WC run on orthorhombic La2CoO4 finished: magnetization M = 0.32 μB per atom
PBEsol+SOC run on B1 PuSb(001) surface, 6.1 Å film finished: magnetization M = 2.35 μB per atom